Simulation summary

Crystal; Symmetry; Method; Bulk modulus [GPa]
AgBi8Cu7O8Se2S6; Pmm2; r2SCAN+rVV10; 94
HfTaMoTc; F-43m; r2SCAN; 218
Ti2N2F; C2/m; r2SCAN; 157
Sr4Bi3SbO12; P-1; r2SCAN; 127
lithium aluminate; I-42d; r2SCAN; 103
FeCr2Te4; C2/m; r2SCAN; 47
Sr4Sn2Se9; Pbam; r2SCAN+rVV10; 40
Li5SiSb4; C2/m; r2SCAN; 36